Formula	Space group	Functional	Result
YFe$_{2}$BeSi	I4mm, No. 107	r2SCAN	average volume per atom 14.6 Å3/atom
Ag$_{2}$ZnPtS$_{4}$	P1, No. 1	r²SCAN+rVV10	average volume per atom 20.6 Å3/atom
ThCuAsSe	P3m1, No. 156	HSE06	computed VBM–CBM gap 1.58 eV
K$_{2}$La$_{4}$Al$_{3}$Nb$_{2}$WO$_{18}$	P$\bar{3}$, No. 147	HSE06	computed VBM–CBM gap 0.88 eV